- MgZn5O6 [P3m1], N replacing O (N_{O}) (site 2 of 6), 1 of 18 replaced: SevenNet-l3i5 (machine-learned potential) substitution energy E_sub 4.15 eV
- CoPtNi [Imm2]: PET-OMat-S (machine-learned potential) ΔE_f -0.08 eV per atom
- TaSnSe4 [P2/m], sheet, 2 layers: r²SCAN density of states within about 0.2 eV of the Fermi energy 0.384 states/eV per atom
- B1 PbSe, (110) surface plane, film 6.6 angstroms in thickness: PBEsol (remark: doubtful: it includes the strain energy of another functional's geometry) surface energy 0.61 J m⁻²
- ordered FeSe0.125S0.125Te0.75 [Amm2]: PBE calculated energy gap 0.00 eV
- tsumoite (BiTe), Pb replacing Bi (Pb_{Bi}) (site 1 of 3), 1 of 18 replaced: PBE+D3(BJ) cell parameter a 4.397 Å, lattice parameter c 24.10 Å, mean distance between the dopant and its 6 nearest neighbours 3.200 Å, relative change in volume per atom 0.226 %
- CaCu2O3 [Pmmn], neutral Ca monovacancy (V_{Ca}), simulation box of 24 atoms: PBE mean outward relaxation of the nearest neighbours around the defect 0.157 Å, maximum change in position of a host atom 0.335 Å
- Ag2CeYSe4 [C2/m], (100) surface plane, film 18.5 angstroms in thickness: PBE0 IP 5.95 eV
- Sc2In2AlN5 [R3m], Sn substituting for In (site 2 of 2), 25% Sn: PBE calculated electronic gap between occupied and empty levels 0.000 eV
- AgLi5AlSn [R3m], In replacing Ag (In_{Ag}), 1 of 4 replaced: PBE density of states within about 0.4 eV of the Fermi energy 0.304 states/eV per atom
- delta-MoN [P63mc]: r²SCAN density of states within about 0.4 eV of the Fermi energy 0.362 states/eV per atom
- ordered Ga0.25Al0.75Sb0.75As0.25 [Pm]: HSE06 (remark: doubtful: it includes the strain energy of another functional's geometry) mixing energy relative to GaAl3Sb4 and GaAl3As4 in the Pm structure 22.22 meV/atom